Task: estimate the LDA result for the point defect Si_Sb (4-fold site) in Ni4La2GeSb3 (space group No. 115) (substitution level 1/12) (remark: doubtful: it includes the strain energy of another functional's geometry).
Answer: substitution energy -0.53 eV

Task: estimate the AM05 result for a neutral Pt vacancy (next to 12 Pt) in ScPt7 (space group Fm-3m) (32-atom cell).
Answer: density of states within about 0.4 eV of the Fermi level 1.052 states/eV per atom

Q: What does r²SCAN give for the point defect In_Si (site 2 of 2) in α-silicon nitride (substitution level 1/12)?
A: The lattice constant a is 7.938 Å, the lattice constant c is 5.652 Å, the mean distance from the doped site to its 4 nearest neighbours is 2.037 Å and the change in volume per atom is 4.944 %.

Task: estimate the r²SCAN result for EuPtGe3 (space group I4mm).
Answer: largest spin moment on one atom 6.464 μB

Task: estimate the r²SCAN result for a (001) slab of Ru6TaTi5 (space group No. 71) (slab thickness = 13.0 Å).
Answer: mean distance to the nearest neighbour 2.607 Å, distance between the film's outermost nuclei 11.05 Å and shortest distance between two atoms 2.510 Å

Q: What does HSEsol give for a (010) slab of PbInBa2P (space group No. 11) (slab thickness = 4.7 Å)?
A: The computed band gap is 0.57 eV.

Q: What does r²SCAN give for CuRh5 (space group No. 12)?
A: The shortest distance between two atoms is 2.654 Å.

Q: What does r²SCAN+SOC give for HgAg2SiSe3Te (space group No. 8) (remark: doubtful: it includes the strain energy of another functional's geometry)?
A: The formation energy is -0.27 eV per atom.